Mg5Sb12Sn6Zn in P1
functional: r²SCAN
net spin moment: 0.00 μ_B/atom